Calculated properties

Q: What does RPBE ΔSCF on r²SCAN+rVV10 geometries give for a surface Cu atom (bonded to 8 Cu, and to S of the adsorbate; 0.1 Å above the adsorbate-free surface's top heavy atom) beside intact adsorbed H2S on pristine copper (100) substrate (areal coverage of 0.99 per square nanometer)?
A: The Cu 2p3/2 core-level binding energy relative to E_F (calibrated against one experimental peak) is 932.70 eV and the Cu 2p3/2 BE shift from the substrate signal is -0.11 eV.